Calculated properties

[transition-state theory on ωB97M-V//r2SCAN+rVV10] amorphous Al2O3 surface with an OH density of 7.2 nm⁻², bis(acetylacetonato)dioxomolybdenum adsorbed on a full inhibitor layer of acetic acid (bound by AcOH + OH* → C2H3O2* + H2O; 5.4 per nm²), 10 Pa gas pressure, 1.11 nm² cell (remark: not checked against measurements; crowded by its periodic images; one patch of a glass that a learned potential made; the reference layer relaxed to a lower form; the slab has a lower form; with estimated vibrations): lg θ_eq for molecular adsorption at 250 °C, with no reactions considered = -5.1
[r2SCAN+rVV10] hydroxylated (0001) face of hexagonal wurtzite ZnO with OH in bridging positions at 5.6 groups per nm², Mo(CO)6 adsorbed, A = 1.08 nm² per cell (remark: not checked against measurements; the polar slab has an unscreened field): molecular ΔE_ads (negative for binding) = -0.59 eV
[r2SCAN+rVV10] amorphous HfO2 with 6.7 OH per nm², reaction Mo(PhEt)2 → Mo(PhEt)* + PhEt (Mo(PhEt)2 = bis(ethylbenzene)molybdenum), 1.19 nm² cell (remark: this method missed its lab check on barriers; a lower path may exist; an approximate top, which may be no true saddle; crowded by its periodic images; its electronic state is in doubt; one patch of a glass that a learned potential made; the saddle covers only part of the step): E_a from the adsorbed state = 2.14 eV, transition-state energy relative to the separated reactants = 0.74 eV
[r2SCAN+rVV10] TiN (100), bare, reaction Ru(tmm)(CO)3 → Ru(tmm)(CO)2* + CO* (Ru(tmm)(CO)3 = tricarbonyl(trimethylenemethane)ruthenium) at a full inhibitor layer of 1,2-ethanedithiol (bound by ethanedithiol → C2H5S2* + ½ H2; 3.4 per nm²), less one molecule per cell,, A = 1.78 nm² per cell (remark: not checked against measurements; from a constrained structure, not a true saddle; its electronic state is in doubt; the reference layer relaxed to a lower form; the top may be a constrained point on the way into the layer): transition-state energy relative to the separated reactants = 0.30 eV, E_a from the adsorbed state = 1.20 eV, shift of the transition-state energy by the inhibitor, inhibited less uninhibited surface, each at its best site = 1.07 eV
[transition-state theory on rev-vdW-DF2//r2SCAN+rVV10] clean Co(0001), reaction Ru(tmm)(CO)3 → C7H5O3Ru* + H* (by C-H scission; Ru(tmm)(CO)3 = tricarbonyl(trimethylenemethane)ruthenium) at a full inhibitor layer of ethanol (bound by EtOH → C2H5O* + ½ H2; 5.4 per nm²), less one molecule per cell,, 10 Pa gas pressure, 1.47 nm² cell (remark: not checked against measurements; assumes that the H is carried off; from a constrained structure, not a true saddle; the inhibitors move aside, over an unknown barrier; the reference layer relaxed to a lower form; the top may be a constrained point on the way into the layer; with estimated vibrations): log10 of the net turnover frequency in s⁻¹ at 150 °C, neglecting competing reactions = -7.5, log10 of the net turnover frequency in s⁻¹ at 250 °C, neglecting competing reactions = -6.3, log10 of the net turnover frequency in s⁻¹ at 350 °C, neglecting competing reactions = -5.5
[transition-state theory on rev-vdW-DF2//r2SCAN+rVV10] bare Cu(111), tricarbonyl(trimethylenemethane)ruthenium adsorbed on a full inhibitor layer of 1,3-diisopropylimidazol-2-ylidene (bound by IiPr → IiPr*; 1.3 per nm²), less one molecule per cell,, 1.48 nm² cell (remark: not checked against measurements; with estimated vibrations): lg(k_des/s⁻¹), molecular desorption, T = 150 °C = 12.1
[transition-state theory on optB88-vdW//r2SCAN+rVV10] W(110)-(2×1)-O (0.5 ML, threefold hollow sites), reaction HfCl4 → HfCl3* + Cl* at a full inhibitor layer of butanethiol (bound by BuSH → C4H9S* + ½ H2; 5.3 per nm²), 10 Pa gas pressure, 1.70 nm² cell (remark: not checked against measurements; from a constrained structure, not a true saddle; with estimated vibrations): log k (base 10, k in s⁻¹) for the surface reaction from the adsorbed state at 250 °C = -34.8
[transition-state theory on r2SCAN+rVV10] bare c-TaN(100) (distorted), reaction Hf(NMe2)4 → C8H23HfN4* + H* (by C-H scission, on the surface's metal atoms; Hf(NMe2)4 = tetrakis(dimethylamido)hafnium), 10 Pa gas pressure, 1.54 nm² cell (remark: this method missed its lab check on sticking probabilities; a structure isn't fully relaxed; assumes that the H is carried off; includes a rearrangement of the surface; the ideal slab's distortion is peculiar to this cell): log10 of the net turnover frequency in s⁻¹ at 150 °C, neglecting competing reactions = 1.6, log10 of the net turnover frequency in s⁻¹ at 250 °C, neglecting competing reactions = 3.4, log10 of the net turnover frequency in s⁻¹ at 350 °C, neglecting competing reactions = 4.0, log10 of the net turnover frequency in s⁻¹ at 450 °C, neglecting competing reactions = 4.0